Simulation summary

shorted metal-ferroelectric-metal structure of Pca2_1 Hf$_{0.5}$Zr$_{0.5}$O$_{2}$(001) with W(110) as top and bottom electrodes, thickness 8 cation layers, ordered alloy, bcc-W strained to the film's in-plane lattice, single domain, abrupt interfaces, cubic fluorite as the polarization reference, top interface enriched by 1/6 O per outermost cation, polarization pointing up by LDA on r²SCAN+rVV10 geometries (remark: not checked against measurements) → top-contact Schottky barrier for electrons minus that of the stoichiometric contact -0.03 eV
bixbyite In$_{2}$O$_{3}$ (Ia-3), Ag$_{In}$ center, charge +1, spin 1/2, on the In site with 6 O at a mean 2.18 Å, about Ci symmetry, nucleus: O with 1 Ag at 2.04 Å and 3 In at 2.21 to 2.26 Å, 2.04 Å from the atom with the most spin, mean of 4 alike by HSE06 → smallest-magnitude principal value of the ¹⁷O hyperfine tensor -2.65 MHz, intermediate-magnitude principal value of the ¹⁷O hyperfine tensor -2.76 MHz, ¹⁷O A-tensor eigenvalue of largest magnitude -22.6 MHz, core correction A$_{1c}$ to the ¹⁷O Fermi-contact hyperfine coupling 5.22 MHz
Ge(001)-(2×1):H surface (termination intact outside the sites involved), band of the antisymmetric B-H stretch of BH2 bonded to two Ge (one mode per cell) at the reacting site after the step B2H6(g) → BH3* + BH3(g) (at the two atoms of one dimer (bare Ge and bare Ge)), lateral cell size 2.6 nm² by rev-vdW-DF2 (remark: the product may have lower forms) → average interatomic distance in the bonds that stretch 1.204 angstrom
amorphous gallium zinc oxide with an atomic Ga:Zn ratio of 1:5, Ga atom (bonded to 4 O at 1.82 to 1.88 Å) (the higher in coupling of 2 such), pristine, quenched model 7 by r²SCAN (remark: such values missed their lab check; a learned potential made the glass) → NQCC C_Q for Ga-71 13.5 MHz, asymmetry parameter of the nuclear quadrupole interaction 0.79
one Ta_Ti substitutional defect at 4.2 Å depth under the TiN(100) surface by rev-vdW-DF2 (remark: this method missed its lab check on pure metals; run without spin, though it may be magnetic) → E$_{f}$(Ta_Ti) with respect to solid Ta and Ti 1.58 eV
gaseous CH2FBr, name: bromofluoromethane by binary-encounter-Bethe (BEB) theory on G0W0 levels//ωB97X-D3(BJ) (remark: not checked against measurements) → electron-impact total ionization cross section (TICS) at 12 eV 0.232 Å², electron-impact total ionization cross section (TICS) at 15 eV 1.12 Å², electron-impact total ionization cross section (TICS) at 20 eV 2.69 Å², electron-impact total ionization cross section (TICS) at 30 eV 5.10 Å², electron-impact total ionization cross section (TICS) at 50 eV 7.17 Å², electron-impact total ionization cross section (TICS) at 70 eV 7.67 Å²
Si_2Ge≡Ge• dangling bond with added F, near the SiO$_{2}$/relaxed Si$_{0.5}$Ge$_{0.5}$(001) interface, 0.9 angstroms inside the Si$_{0.5}$Ge$_{0.5}$ from interface 1 by HSE06 (remark: one site in one model; the site was built around H, so may be tight; a lower structure may be missing; not checked against measurements) → binding energy of F relative to an interstitial F 8.8 Å into the Si$_{0.5}$Ge$_{0.5}$, E$_{F}$ at the VBM of Si$_{0.5}$Ge$_{0.5}$ (positive = bound) 1.74 eV, energy gained by moving F from an interstitial site 8.8 Å into Si$_{0.5}$Ge$_{0.5}$ to the bound site, E$_{F}$ at the gap centre of Si$_{0.5}$Ge$_{0.5}$ 2.04 eV, fluorine binding energy (> 0 if bound) relative to the interstitial 8.8 Å within Si$_{0.5}$Ge$_{0.5}$, E$_{F}$ at the CBM of Si$_{0.5}$Ge$_{0.5}$ 1.16 eV
elementary step CH$_{3}$OH* → CH$_{2}$OH* + H* on I-covered Mo(110) with 6.2 preadsorbed I atoms per nm², simulation cell of 1.12 nm² in the surface plane by rev-vdW-DF2 (remark: this method missed its lab check on clean surfaces' barriers) → activation energy from the adsorbed reactant 1.09 eV, reverse activation energy relative to the separately adsorbed products 0.99 eV, transition-state energy referenced to the vapor-phase reactant 0.57 eV, E$_{TS}$(covered) − E$_{TS}$(clean), both relative to the gas phase 0.71 eV